According to ωB97M-V/C-PCM//B3LYP-D4, the reaction of Si(NHSiH3)2(OH)-NHSiH3 (Si3N4 cluster model) with two HF in water to break the Si–N bond (3 more waters included explicitly, 1 mol dm⁻³ etchant with its components already associated, proceeds associatively) (remark: this method missed its lab check; ωB97M-V's Si-N barriers are far below those from measured etch rates) has a ΔG‡ at 25 °C (maximum rise in G from the reactants or any prior minimum) of 41.6 kJ/mol and a lg(k/s⁻¹) per bond from Eyring theory at 25 °C and c(preassociated etchant) = 1 mol/L of 5.5.
At the r²SCAN+rVV10 level, a C atom (in C6H15O3Ti; bonded to 3 H and C; one of 4 alike) of the adsorbed product of the step O-Ti(OiPr)3* + H2O → O-Ti(OH)(OiPr)2* + iPrOH (earlier: Ti(OiPr)4 binds at O-H and loses OiPr as iPrOH) on surface-hydroxylated anatase TiO2(001) (4.7 OH_t/nm²) (surface coverage 0.78 nm⁻²) (remark: the real surface's full reconstruction is left out; the product may have lower forms) shows a bond distance R(C–H) of 1.09 angstrom, a bond distance R(C–C) of 1.52 angstrom and a height along the surface normal, measured from the adsorbate-free slab's topmost heavy atom of 2.7 angstrom.
According to rev-vdW-DF2, scission of surface-bound Al(C2H5)F into surface-bound AlF and C2H5 on the Al/Ir termination of IrAl(110) (remark: this method missed its lab check) has a transition-state energy relative to the adsorbed reactant of 0.78 eV.
According to HSE06-D3(BJ)//r²SCAN+rVV10, the reaction Zn(CH3CN)2* + 2 F* → Zn vacancy + ZnF2(CH3CN)2(g) at a top Zn atom (originally bonded to 4 F and 1 O) on fluorinated ZnO(10-10) in the wurtzite structure, 11.9×10¹⁴ F/cm² (simulation cell with a 1.34 nm² cross-section parallel to the surface) (remark: not checked against measurements; the surface is metastable, as it has a lower form) has a ΔE_des of the etch product of 3.21 eV.